Calculations on C (R-3m) (ε = +1% along [0001], all other strain components zero) with LDA yield a calculated band gap of 0.0 eV. As measured, unstrained C (phase not stated) has a band gap of 5.3 eV.

With MACE-MPA-0 (machine-learned potential), we obtain for Zn2Cu9Ge (P4/mmm) (remark: without LO-TO splitting) a highest zone-center phonon of 215 cm⁻¹.

With MN12-SX, we obtain for AgCu (P4/mmm) a calculated band gap of 0.0 eV.

With rVV10, we obtain for InHgTeI (P3m1) (under biaxial strain of +0.8% in the (0001) plane) a volume of 38 Å³ per atom.

Calculations on Sc2Ni2Se7 (Fd-3m) with revTPSS yield a density of states within about 0.4 eV of the Fermi level of 0.398 states/eV per atom.

Calculations on GaSiO3 (P-31m) ([1-100], [0001] shear strain component = +2.25%) with HSE06 yield a calculated smallest direct gap of 5.394 eV, a hole mass (harmonic mean over directions) of 0.590 m_e, an energy relative to the unstrained cell of 0.833 meV/atom and a shear stress of 1.028 GPa.

With r2SCAN, we obtain for Zr4Sn4CN (C2/m) a calculated band gap of 0.0 eV.

With BEEF-vdW, we obtain for Y4Sb3S (Pmm2) a calculated band gap of 0.0 eV.

Calculations on Cu10RuCo (Cm) (ordered variant in Imm2) with PBEsol yield a density of states within about 0.4 eV of the Fermi level of 0.623 states/eV per atom, a spin polarisation near the Fermi level of -23.55 %, a largest spin moment on one atom of 1.407 μB and an energy relative to the Cm order of -8.494 meV/atom.

With HSE06, we obtain for HfKCs2OF5 (I4mm) a calculated smallest direct gap of 6.317 eV, a shear modulus (Hill average) of 16.85 GPa, a Young's modulus (Hill average) of 43.10 GPa, an elastic constant C11 of 52.52 GPa, an elastic constant C12 of 28.38 GPa and an elastic constant C13 of 18.32 GPa.

Calculations on Al4CO4 (Cmc2_1) (under biaxial strain of +1% in the (001) plane) with r2SCAN (remark: doubtful) yield a hole mass (harmonic mean over directions) of 5.494 m_e.

With r2SCAN, we obtain for ZnMg3CsPAs2 (Pmm2) (under biaxial strain of -0.5% in the (010) plane) a longest distance from Zn to its first shell of neighbours of 3.189 Å and a strain normal to the (010) plane of 0.181 %.